* InAlP2 (P-4m2) with C on 6.25% of the Al sites (6.8×10²⁰ cm⁻³), ordered alloy, periodic array of neutral dopants, at the undoped r2SCAN lattice, site symmetry m, no spin-orbit coupling: TASK on r2SCAN geometries (remark: not checked against measurements; another form is close in energy, and other methods may prefer it) calculated mean energy of the minority-spin C p level in the gap above the valence band edge 1.57 eV, calculated minimum energy of the minority-spin C p impurity band in the band gap, measured from the valence-band edge 1.51 eV, calculated top of the minority-spin C p impurity band in the band gap, measured from the valence band maximum 1.64 eV, electron filling of the spin-minority C p-derived gap level 0.0 %, on-site C contribution to the minority-channel C p state in the forbidden gap 35 %
* heavily carbon-doped AlN (P63mc, 2.78% of the aluminum replaced, 1.3×10²¹ dopant atoms/cm³), q = 0 dopants in a periodic supercell, undoped-host r2SCAN lattice parameters, site symmetry C$_s$, scalar-relativistic: HSE06 on r2SCAN geometries (remark: not checked against measurements) calculated mean energy of the minority-spin C p level in the gap above the valence band edge 5.46 eV, calculated minimum energy of the minority-spin C p impurity band in the band gap, measured from the valence-band edge 5.37 eV, calculated top of the minority-spin C p impurity band in the band gap, measured from the valence band maximum 5.51 eV, electron filling of the spin-minority C p-derived gap level 0.0 %, on-site C contribution to the minority-channel C p state in the forbidden gap 45 %